First-principles data

At the DFT-r2SCAN level, GeO2 (Pna2_1, No. 33) shows a hydrostatic pressure coefficient of the energy gap of 33.2 meV/GPa, a theoretical volumetric deformation potential of the energy gap of -0.70 eV, a theoretical hydrostatic deformation potential of the lowest direct gap (dE/d ln V) of -0.88 eV and a bulk modulus −V(∂P/∂V) of 21.0 GPa. Measurements on GeO2 (rutile structure, P42/mnm) find a bulk modulus of 257.6 GPa (298 K, adiabatic). At the r2SCAN+U+rVV10 level, W6PCl17 (C2, No. 5) shows a hydrostatic pressure coefficient of the energy gap of 47.3 meV/GPa, a theoretical volumetric deformation potential of the energy gap of -0.78 eV, a theoretical hydrostatic deformation potential of the lowest direct gap (dE/d ln V) of -0.77 eV, a normalized volume derivative of the magnetic moment, (V/M)(dM/dV) of 0.55 and a bulk modulus −V(∂P/∂V) of 16.5 GPa.